{"formula": "Ba2TiSnO6", "sg": "Fm-3m", "xc": "RPA@r2SCAN", "remark": "doubtful: the cell and its end members may not have kept one structure", "energy of mixing from BaSnO3 and BaTiO3 in the Pm-3m structure [meV/atom]": -10.34}